DFT results

Task: estimate the DFT (r2SCAN) result for τ-Zr₂Co₂₁B₆.
Answer: formation energy -0.20 eV per atom

Task: estimate the r2SCAN+U result for MgNiPdF₆ in P4₂nm, No. 102.
Answer: volume 12.0 Å³ per atom

Q: What does DFT (r2SCAN) give for Ba2Cu2NpS5 in C2/m?
A: The mean Bader basin volume (Ba) is 25.9 Å³, the mean Bader basin volume (Cu) is 13.4 Å³, the mean Bader basin volume (Np) is 18.9 Å³ and the mean Bader basin volume (S) is 27.2 Å³.

Q: What does DFT (r2SCAN) give for Fe₂CoSi in P4mm, No. 99?
A: The mean Bader basin volume (Fe) is 10.7 Å³, the mean Bader basin volume (Co) is 11.4 Å³ and the mean Bader basin volume (Si) is 11.0 Å³.

Task: estimate the DFT (r2SCAN) result for SrCaInN in Cmcm, No. 63.
Answer: interband ε2 (3 eV) 9.5 and interband ε2 (5 eV) 4.0

Q: What does DFT (r2SCAN) give for Pd₅Cu₂Al in Pbam, No. 55?
A: The nearest neighbours (Pd–Al) is 2.49 Å and the nearest neighbours (Pd–Cu) is 2.59 Å.

Task: estimate the hybrid DFT (HSE06) result for ZnGeAsP in Cc, No. 9.
Answer: theoretical band gap 1.61 eV

Task: estimate the r2SCAN+rVV10 result for PtIn₂I₈ in C2/m, No. 12.
Answer: volume 41.6 Å³ per atom